First-principles data

LaNi₄P₄Sr (space group P4/nmm); GGA-PBEsol; mean linear thermal expansion coefficient at 300 K (full QHA, PBEsol): 26.4 ppm/°C; magnitude ratio of negative to positive mode contributions to the CTE at 300 K (PBEsol): 0.0 %; bulk modulus at 0 K times the square of the mean linear thermal expansion coefficient at 300 K (PBEsol): 37.2 J/(m³ K²)
Er₂Hg₆Na (space group P6/mmm); GGA-PBEsol; mean linear thermal expansion coefficient at 300 K (full QHA, PBEsol): 35.0 ppm/°C; magnitude ratio of negative to positive mode contributions to the CTE at 300 K (PBEsol): 0.0 %
Ga₃P₂Si₅ (space group R3̄m); GGA-PBEsol; mean linear thermal expansion coefficient at 300 K (full QHA, PBEsol): 2.2 ppm/°C; magnitude ratio of negative to positive mode contributions to the CTE at 300 K (PBEsol): 60 %
B₄MgRh (space group Cmmm); GGA-PBEsol; mean linear thermal expansion coefficient at 300 K (full QHA, PBEsol): 7.6 ppm/°C; magnitude ratio of negative to positive mode contributions to the CTE at 300 K (PBEsol): 0.0 %
Re3As7 (space group Im-3m); GGA-PBEsol; mean linear thermal expansion coefficient at 300 K (full QHA, PBEsol): 6.7 ppm/°C; magnitude ratio of negative to positive mode contributions to the CTE at 300 K (PBEsol): 0.0 %; mismatch of mean αL(300–1000 K) with 8 × 10⁻⁶ K⁻¹ (DFT-PBEsol): 1.1 ppm/°C
GaGe₂Mo₅ (space group I4/mcm); GGA-PBEsol; mean linear thermal expansion coefficient at 300 K (full QHA, PBEsol): 7.8 ppm/°C; magnitude ratio of negative to positive mode contributions to the CTE at 300 K (PBEsol): 0.0 %
B₂GaMg₂Rh₅ (space group P4/mbm); GGA-PBEsol; mean linear thermal expansion coefficient at 300 K (full QHA, PBEsol): 9.6 ppm/°C; magnitude ratio of negative to positive mode contributions to the CTE at 300 K (PBEsol): 0.0 %
Au₅MgPr₂Zn₂ (space group R3̄m); GGA-PBEsol; mean linear thermal expansion coefficient at 300 K (full QHA, PBEsol): 19.1 ppm/°C; magnitude ratio of negative to positive mode contributions to the CTE at 300 K (PBEsol): 0.0 %; PBEsol-calculated average linear TEC mismatch with a 21 × 10⁻⁶ K⁻¹ target at T = 300 K: 4.3 ppm/°C